Compound, Functional, Shortest tungsten-tungsten distance [Å]
Σ85 (13 1 0)[001] symmetric tilt grain boundary in bcc W, r2SCAN meta-GGA, 2.59